SnCdNa2S4 [I-4, tetragonal], (1 1 2) surface plane | DFT-r2SCAN | surface energy per unit area 0.45 J m⁻²